First-principles data

Compound & Symmetry & System & Method & Result & observed \\
\hline
orthorhombic zirconium ruthenium nitride ZrRu$_3$N$_4$ & Cmmm & at 3 GPa & r2SCAN & unit-cell edge length a 5.697 Å; unit-cell parameter b 8.723 Å; lattice constant c 3.281 Å; ρ 9.177 g/cc; average nearest-neighbor distance 2.131 Å; shortest Ru–X distance (X in the first shell) 2.078 Å & - \\
IrSn4 & Ccce & - & r2SCAN & unit-cell edge length a 6.350 Å; unit-cell parameter b 11.61 Å; lattice constant c 6.304 Å; ρ 9.536 g/cc; average nearest-neighbor distance 2.761 Å; shortest Ir–X distance (X in the first shell) 2.761 Å & - \\
β-Cr$_2$N & - & +1% uniaxial strain along [1-100] & r2SCAN & unit-cell edge length a 4.798 Å; lattice constant c 4.358 Å; ρ 6.801 g/cc; average nearest-neighbor distance 1.916 Å; shortest Cr–X distance (X in the first shell) 1.908 Å; longest center-to-vertex distance in the Cr coordination polyhedron 1.942 Å & unstrained Cr2N (hexagonal close-packed, N superlattice, P-31m): a = 4.805, c = 4.479 Å (N-rich end of homogeneity range); unstrained Cr2N (hexagonal, P-31m): density = 6.51 g/cm³ (theoretical) \\
FeAlSn & I4mm & - & PBEsol & unit-cell edge length a 3.277 Å; lattice constant c 8.511 Å; ρ 7.324 g/cc; average nearest-neighbor distance 2.604 Å & - \\
cubic NbCu$_7$ intermetallic & Fm-3m & - & r2SCAN & unit-cell edge length a 7.394 Å; ρ 8.834 g/cc; average nearest-neighbor distance 2.614 Å & - \\
AgAlTe2 & Fdd2 & - & r2SCAN & unit-cell edge length a 9.008 Å; unit-cell parameter b 9.008 Å; lattice constant c 12.10 Å; ρ 5.278 g/cc; average nearest-neighbor distance 2.675 Å & - \\
cubic Kr & Fm-3m & at 6 GPa & HSE06+D3 & unit-cell edge length a 4.979 Å; ρ 4.510 g/cc; average nearest-neighbor distance 3.521 Å; shortest Kr–X distance (X in the first shell) 3.521 Å; longest center-to-vertex distance in the Kr coordination polyhedron 3.521 Å; volume change -43.47 % & Kr (fcc, Fm-3m) at ambient pressure: a = 5.71 Å (92 K), density = 3.07 g/cm³ \\
SrLiP & P63/mmc & - & PBEsol & unit-cell edge length a 4.345 Å; lattice constant c 7.915 Å; ρ 3.222 g/cc; average nearest-neighbor distance 2.737 Å & - \\